First-principles data

Formula & Symmetry & Method & Volume [Å³/atom] \\
\hline
InGa$_{2}$Al$_{2}$N$_{5}$ & Imm2, no. 44 & PBEsol & 11.7 \\